DFT results

Calculations on Zn on Hf's site near the interface of amorphous HfO2 on amorphous In3GaZn2O8 (5.4 Å into the amorphous HfO2 from interface 1, at a site bonded to 6 O) with DFT-HSE06 (remark: one site in one model; a metastable level; this method missed its lab check; includes rebonding) yield a charge transition level above the a-In3GaZn2O8 VBM for -1 → -2, at the fixed geometry of the initial charge state of 2.79 eV, a relaxation energy after the vertical transition from charge -1 to -2 of 1.95 eV and a mass-weighted displacement ΔQ between charge states -1 and -2 of 16.7 amu^½ Å.